We ran r2SCAN on LaCoNi (#187) (remark: With all its spins parallel, the crystal lies 34 meV per spin above this order in r2SCAN, which is far less than in the model. So its spins don't follow the model, and none of these values can be relied on) and found that its asymptotic Curie temperature is -223 K.
We ran r2SCAN on CaFeIrSi2 (#119) and found that its asymptotic Curie temperature is -424 K.
When TlMn4O8 (#12) is calculated with r2SCAN, the asymptotic Curie temperature is 7.2 K.
We ran r²SCAN+U on Eu2GeSe4 (#4) and found that its asymptotic Curie temperature is -4.1 K.
When Cs2EuBr4 (#139) is calculated with r²SCAN+U, the asymptotic Curie temperature is -6.5 K.
When PdRuO4 (#65) is calculated with r2SCAN, the asymptotic Curie temperature is -190 K.
When iron disilicide (#225) is calculated with r2SCAN, the asymptotic Curie temperature is -25 K.
When V2RhPt9 (#123) is calculated with r2SCAN, the asymptotic Curie temperature is 291 K.